An In atom (with a share of the trapped electrons; neighbours O at 2.11, 2.18, 2.19, 2.44 and 2.58 Å; nearest metal Ga at 2.72 Å; 1.71 Å from the defect) at an O vacancy (charge 0; the missing O was bonded to 2 In and 1 Ga; nearest metals Ga at 1.6 Å, In at 1.7 Å, In at 2.5 Å, In at 3.5 Å and In at 3.5 Å) in amorphous InGaZnO4 (cooled at 270 K/ps) was studied in r²SCAN (remark: not checked against measurements; a learned potential made the glass; with the core hole its sign may differ), where its In 1s binding energy shift without final-state effects, relative to the In average in the defect-free film equals 0.45 eV and its initial-state chemical shift of the In 1s XPS binding energy from the same atom's defect-free value equals 0.43 eV.

Within PBEsol at r2SCAN's lattice, C on O's site next to Ge on Si's site in α-quartz SiO2 in P3221 (charge -2, C1 symmetry, local vibrational mode: the only one, in a phonon gap) (remark: its lab check passed, but had no case like this) is found to have a harmonic vibrational frequency of 958 cm^-1.

Within LDA, Mg/Ti co-substituted wurtzite GaN with cation-site fractions of 25% Mg and 25% Ti (stress-free, one quasi-random Ga24Mg12Ti12N48 cell, uniform polarization reversal through the layered hexagonal structure) (remark: the same calculation in r2SCAN+rVV10 missed its lab check; real films switch at far lower fields) is found to have an E_c (intrinsic, max. path slope, forward) of 15.2 MV/cm and a theoretical intrinsic coercivity from the steepest slope of the polarization-reversal path, backward of 13.3 MV/cm.

Hf replacing Si in zinc-blende Ge0.5Si0.5 in F-43m, no. 216 (ordered model, neutral, 1e20 defects/cm³, 300 K, relaxation-time approximation) was studied in PBEsol (partly with r2SCAN force constants) + T-matrix and Boltzmann transport (remark: the same calculation in r2SCAN missed its lab check; from a small supercell, whose images affect the defect strongly; the real, disordered material conducts heat much less well), where its frequency below which phonons carry 50% of the heat equals 1.6 THz and its phonon MFP at 50% thermal conductivity accumulation equals 100 nm.

the gas-phase reaction Y(OEt)3 → Y(OEt)2 + OEt was studied in a collision-limit estimate on ωB97M(2)//PBE0-D3(BJ) (remark: not checked against measurements), where its log10 of an upper bound on the high-pressure rate constant in s⁻¹ at 200 °C equals -31.4, its log10 of an upper bound on the high-pressure rate constant in s⁻¹ at 300 °C equals -22.7 and its log10 of an upper bound on the high-pressure rate constant in s⁻¹ at 400 °C equals -16.5.

Within r2SCAN with HSE06 band edges, Hf on Si's site in GeSi3 in P-4m2 (an ordered alloy, on the 2g site with 2 Si + 2 Ge neighbours at a mean 2.38 Å) (remark: this method missed its lab check) is found to have a sole stable charge state of 0.00 e.

A H interstitial in c-Si (charge 0, spin 1/2, about D3d symmetry, nucleus: Si with 4 Si at 2.34 to 2.36 Å, 3.55 Å from the atom with the most spin, mean of 6 alike) was studied in PBEsol on HSE06 geometries (remark: this charge is never the stable one; probably depends on the cell's size), where its ∫(ρ↑ − ρ↓) dV over the atom's Voronoi cell equals 0.013 electrons.

Within rev-vdW-DF2, adsorbed Ir(PF3)4 on Ir(111) (remark: some starts fell apart, so it may be short-lived) is found to have a d_min(Ir_ads-Ir_surf) of 2.77 Å, a shortest F-Ir distance (adsorbate F, surface Ir) of 2.30 Å, a shortest P-Ir distance (adsorbate P, surface Ir) of 2.31 Å, a longest Ir–P bond in the adsorbed species of 2.36 Å and a longest F–P bond in the adsorbed species of 1.71 Å.

the Al adatom on Al-terminated CsCl-type OsAl(111) (ideal cut, lowest-energy termination) was studied in RPBE + transition-state theory with r2SCAN vibrations (remark: the same calculation in r2SCAN missed its lab check on pure metals' adatoms; this ideal face wouldn't be stable in equilibrium; uses lower magnetic states in which it wasn't relaxed), where its decimal logarithm of the defect diffusivity in cm²/s at 300 °C equals -9.4.

dissociative ionization of gas-phase LaCl2(SH) by electron impact to give LaCl(SH)⁺ + Cl + 2e⁻ was studied in PBE0-D3(BJ)//ωB97X-D3(BJ) (remark: not checked against measurements), where its 0 K thermochemical threshold energy equals 11.01 eV.

gaseous MoCl4(OEt) (name: tetrachloro(ethoxo)molybdenum) was studied in ωB97X-D3(BJ), where its zero-point vibrational energy (ZPVE) equals 2.090 eV.

Within harmonic transition-state theory on RPBE//rev-vdW-DF2, *CHOH → *COH + *H over Ru(0001) (remark: the saddle is mainly another motion than the bond's breaking) is found to have a lg(k_fwd/s⁻¹) at 200 °C of 11.5, a lg(k_fwd/s⁻¹) at 300 °C of 11.8, a lg(k_fwd/s⁻¹) at 400 °C of 12.0 and a log₁₀(k_−1/s⁻¹), reverse step, per site with θ = 1 for each reacting adsorbate, T = 300 °C of 1.4.

single Ir atom on Se-deficient freestanding monolayer 1T-PtSe2, with a closest pair of Se atoms removed from the top and bottom surfaces was studied in RPBE on r2SCAN+rVV10 geometries (remark: not checked against measurements; leaving the opening costs more), where its through-sheet diffusion barrier from where the atom lands equals 1.05 eV.

Within r2SCAN + Boltzmann transport with a constant relaxation time, rock-salt LuTe (r2SCAN structure) (remark: this method missed its lab check on Hall coefficients for a constant mean free path; without dispersion, so weakly bound layers or chains may lie too far apart; the lattice has imaginary phonons at 295 K in one or more functionals) is found to have an initial slope dρ_H/dB of the ordinary Hall resistivity at 295 K (negative if electron-like) of -2.45 ×10⁻¹⁰ m³/C.

N_O in amorphous In-Ga oxide (In:Ga = 1:1) (Fermi level at the conduction band minimum, against ½N2 and ½O2) was studied in HSE06 (remark: a learned potential made the glass; not checked against measurements, and a related check on crystals missed), where its standard deviation of the site-dependent formation energy for the charge state q = +1 equals 0.59 eV and its standard deviation of the site-dependent formation energy for the charge state q = -1 equals 0.34 eV.

the gas-phase reaction AlMe2Cl(NHMe2) → AlMe2Cl + HNMe2 was studied in a collision-limit estimate on ωB97M-V//PBE0-D3(BJ) (remark: not checked against measurements), where its log10 of an upper bound on the high-pressure rate constant in s⁻¹ at 200 °C equals 4.1, its log10 of an upper bound on the high-pressure rate constant in s⁻¹ at 300 °C equals 6.6 and its log10 of an upper bound on the high-pressure rate constant in s⁻¹ at 400 °C equals 8.3.

Within LC-ωPBE-D3(BJ)/SMD//B3LYP-D4, the wet-etch step in which aqueous OH⁻ cleaves the SiC or SiCO model cluster Si(OH)3-CH2SiH3 at the Si-C bond (6 further explicit waters, etchant at 1 mol/L, associative path) (remark: this method missed its lab check; the change with temperature is unreliable; B3LYP-D4 and ωB97M-V disagree, so the saddle may be misplaced) is found to have a log10 of the Eyring rate constant per bond (s⁻¹) at 80 °C and 1 M etchant of -5.7.

Within rev-vdW-DF2, the CH3F–NiSi(010) adsorption system (nickel/silicon surface termination, Miller indices in the b < a < c setting) is found to have a r(C–H) within the adsorbate of 1.10 Å and a r(C–F) within the adsorbate of 1.41 Å.

Within binary-encounter-Bethe (BEB) theory on Hartree-Fock orbitals with an ωB97M-V threshold, gaseous GaFBr (name: bromofluorogallium) (remark: not checked against measurements) is found to have a total ionization cross section at an incident electron energy of 10 eV of 0.0371 Å², a total ionization cross section at an incident electron energy of 12 eV of 0.247 Å², a total ionization cross section at an incident electron energy of 15 eV of 1.23 Å², a total ionization cross section at an incident electron energy of 20 eV of 2.93 Å², a total ionization cross section at an incident electron energy of 30 eV of 5.16 Å² and a total ionization cross section at an incident electron energy of 50 eV of 6.99 Å².

Within PBE0-D3(BJ)//ωB97X-D3(BJ), the gas-phase dissociative ionization e⁻ + TiCl3(OEt) → TiCl3 + OEt⁺ (rearranged) + 2 e⁻ (remark: not checked against measurements) is found to have a 0 K thermochemical threshold energy of 10.30 eV.

Within ωB97M-V//r2SCAN+rVV10, 3-hexyne adsorbed on hydroxylated anatase TiO2(001), with 4.7 terminal OH per nm² (coverage 0.78 per nm², intact) (remark: not checked against measurements; the real surface's reconstruction is left out) is found to have an electronic adsorption energy ΔE_ads, exothermic negative of -0.72 eV.

a superlattice of alternating (111) layers of perovskite SrTiO3 and CaZrO3 (1 and 1 cation planes in turn, stress-free, space group Pc, pseudocubic axes a ≤ b ≤ c) was studied in r2SCAN+rVV10 (remark: not checked against measurements; omits the quantum motion that keeps real SrTiO3 non-polar), where its mean Ti polar displacement ⟨u_a⟩ equals 0.003 Å, its mean Ti polar displacement ⟨u_b⟩ equals 0.009 Å and its average Ti polar off-centering along c equals 0.009 Å.

Within ωB97M-V/SMD//B3LYP-D4, the formation of P(O)(OH)2(OGe(OH)3) and SH(GeH3) from H3PO4 and Ge(OH)3(SGeH3) in water (undissociated molecules at 1 mol/L in pure water, no explicit solvent) (remark: checked against only a few measurements) is found to have a Gibbs free energy of reaction at 25 °C of 8.1 kJ/mol and an electronic energy of reaction of 11.7 kJ/mol.

Within RPBE, the W adatom on Si/W-terminated W5Si3-type W5Si3(101) (ideal cut) (remark: the same calculation in r2SCAN missed its lab check on pure metals' adatoms; its lowest form is W on Si's site plus Si adatom; a lower path may exist; uses lower magnetic states in which it wasn't relaxed; another, rearranged cut of this plane is lower; this ideal face wouldn't be stable in equilibrium; the path runs obliquely to this direction) is found to have an E_m∥, migration barrier in the [-1-11] direction of 1.91 eV, an activation energy Q for [-1-11] diffusion, formation plus migration, at exact stoichiometry and 300 °C of 2.65 eV, a transition-state energy above the lowest-lying metastable state on the migration path along [-1-11] of 1.84 eV, a transition-state energy relative to the unreconstructed defect for migration along [-1-11] of 1.84 eV, an activation energy for migration across [-1-11] of 1.92 eV and an Arrhenius activation energy for diffusion (formation + migration) at right angles to [-1-11], stoichiometric material at 300 °C of 2.66 eV.